[r2SCAN meta-GGA] hexagonal InTlHf4C2 (#187): plasma frequency ω_p = 4.11 eV, root mean square (RMS) electron velocity on the Fermi surface = 6.99 ×10⁵ m/s, interconnect figure of merit ρλ = 21.1 ×10⁻¹⁶ Ω m², minimum plasma energy ħω_p = 1.74 eV, maximum plasma frequency = 4.88 eV, resistivity × MFP along the best axis = 15.3 ×10⁻¹⁶ Ω m²
[r2SCAN meta-GGA] monoclinic Sn2PtBa2 (#12): plasma frequency ω_p = 2.65 eV, root mean square (RMS) electron velocity on the Fermi surface = 4.13 ×10⁵ m/s, interconnect figure of merit ρλ = 31.8 ×10⁻¹⁶ Ω m², minimum plasma energy ħω_p = 1.43 eV, maximum plasma frequency = 3.33 eV, resistivity × MFP along the best axis = 19.0 ×10⁻¹⁶ Ω m²
[r2SCAN meta-GGA] Cu3FeS4 (P-43m): plasma frequency ω_p = 1.56 eV, root mean square (RMS) electron velocity on the Fermi surface = 2.20 ×10⁵ m/s, interconnect figure of merit ρλ = 50.9 ×10⁻¹⁶ Ω m², transport spin polarization P_t = 100 %
[r2SCAN meta-GGA] MnAl4 (Cm): plasma frequency ω_p = 1.57 eV, root mean square (RMS) electron velocity on the Fermi surface = 2.36 ×10⁵ m/s, interconnect figure of merit ρλ = 50.6 ×10⁻¹⁶ Ω m², minimum plasma energy ħω_p = 1.40 eV, maximum plasma frequency = 1.85 eV, resistivity × MFP along the best axis = 37.2 ×10⁻¹⁶ Ω m²
[r2SCAN+rVV10] rhombohedral SnMn4Te8 (#166): plasma frequency ω_p = 2.40 eV, root mean square (RMS) electron velocity on the Fermi surface = 3.94 ×10⁵ m/s, interconnect figure of merit ρλ = 36.6 ×10⁻¹⁶ Ω m², minimum plasma energy ħω_p = 2.09 eV, maximum plasma frequency = 2.53 eV, resistivity × MFP along the best axis = 32.7 ×10⁻¹⁶ Ω m²
[r2SCAN meta-GGA] cubic ZnAg2Zr (#216): plasma frequency ω_p = 3.93 eV, root mean square (RMS) electron velocity on the Fermi surface = 5.17 ×10⁵ m/s, interconnect figure of merit ρλ = 17.3 ×10⁻¹⁶ Ω m²
[r2SCAN meta-GGA] monoclinic Ir2Mg3Sr4 (#12): plasma frequency ω_p = 2.56 eV, root mean square (RMS) electron velocity on the Fermi surface = 3.70 ×10⁵ m/s, interconnect figure of merit ρλ = 29.9 ×10⁻¹⁶ Ω m², minimum plasma energy ħω_p = 2.22 eV, maximum plasma frequency = 2.78 eV, resistivity × MFP along the best axis = 24.8 ×10⁻¹⁶ Ω m²
[r2SCAN meta-GGA] orthorhombic Pt3Rh3Zr2 (#47): plasma frequency ω_p = 4.92 eV, root mean square (RMS) electron velocity on the Fermi surface = 4.43 ×10⁵ m/s, interconnect figure of merit ρλ = 10.0 ×10⁻¹⁶ Ω m², minimum plasma energy ħω_p = 4.47 eV, maximum plasma frequency = 5.21 eV, resistivity × MFP along the best axis = 8.80 ×10⁻¹⁶ Ω m²
[r2SCAN meta-GGA] monoclinic Cu3Pt2Pd2 (#12): plasma frequency ω_p = 4.25 eV, root mean square (RMS) electron velocity on the Fermi surface = 3.42 ×10⁵ m/s, interconnect figure of merit ρλ = 11.1 ×10⁻¹⁶ Ω m², minimum plasma energy ħω_p = 3.82 eV, maximum plasma frequency = 4.47 eV, resistivity × MFP along the best axis = 9.10 ×10⁻¹⁶ Ω m²
[r2SCAN meta-GGA] Hf2ZrCo (Pnma): plasma frequency ω_p = 2.09 eV, root mean square (RMS) electron velocity on the Fermi surface = 1.59 ×10⁵ m/s, interconnect figure of merit ρλ = 19.4 ×10⁻¹⁶ Ω m², minimum plasma energy ħω_p = 1.78 eV, maximum plasma frequency = 2.51 eV, resistivity × MFP along the best axis = 14.5 ×10⁻¹⁶ Ω m²
[r2SCAN meta-GGA] orthorhombic Pt2Rh3Mn3 (#65): plasma frequency ω_p = 3.19 eV, root mean square (RMS) electron velocity on the Fermi surface = 2.76 ×10⁵ m/s, interconnect figure of merit ρλ = 14.8 ×10⁻¹⁶ Ω m², minimum plasma energy ħω_p = 3.08 eV, maximum plasma frequency = 3.41 eV, resistivity × MFP along the best axis = 12.3 ×10⁻¹⁶ Ω m²
[r2SCAN meta-GGA] orthorhombic Al3Cu3Ti2 (#47): plasma frequency ω_p = 3.35 eV, root mean square (RMS) electron velocity on the Fermi surface = 3.09 ×10⁵ m/s, interconnect figure of merit ρλ = 14.5 ×10⁻¹⁶ Ω m², minimum plasma energy ħω_p = 2.78 eV, maximum plasma frequency = 3.64 eV, resistivity × MFP along the best axis = 12.1 ×10⁻¹⁶ Ω m²
[r2SCAN meta-GGA] orthorhombic GaLa2Si3 (#44): plasma frequency ω_p = 4.22 eV, root mean square (RMS) electron velocity on the Fermi surface = 6.49 ×10⁵ m/s, interconnect figure of merit ρλ = 18.8 ×10⁻¹⁶ Ω m², minimum plasma energy ħω_p = 3.78 eV, maximum plasma frequency = 4.89 eV, resistivity × MFP along the best axis = 14.7 ×10⁻¹⁶ Ω m²
[r2SCAN meta-GGA] V2Ru3 (I4/mmm): plasma frequency ω_p = 3.39 eV, root mean square (RMS) electron velocity on the Fermi surface = 2.82 ×10⁵ m/s, interconnect figure of merit ρλ = 13.6 ×10⁻¹⁶ Ω m², minimum plasma energy ħω_p = 2.10 eV, maximum plasma frequency = 3.87 eV, resistivity × MFP along the best axis = 10.8 ×10⁻¹⁶ Ω m²
[r2SCAN meta-GGA] tetragonal GaTiMn2 (#123): plasma frequency ω_p = 3.40 eV, root mean square (RMS) electron velocity on the Fermi surface = 3.83 ×10⁵ m/s, interconnect figure of merit ρλ = 17.4 ×10⁻¹⁶ Ω m², minimum plasma energy ħω_p = 2.70 eV, maximum plasma frequency = 4.48 eV, resistivity × MFP along the best axis = 10.9 ×10⁻¹⁶ Ω m²
[r2SCAN meta-GGA] hexagonal Sn3Ru2Ti3 (#189): plasma frequency ω_p = 2.82 eV, root mean square (RMS) electron velocity on the Fermi surface = 3.87 ×10⁵ m/s, interconnect figure of merit ρλ = 26.2 ×10⁻¹⁶ Ω m², minimum plasma energy ħω_p = 2.48 eV, maximum plasma frequency = 2.97 eV, resistivity × MFP along the best axis = 23.6 ×10⁻¹⁶ Ω m²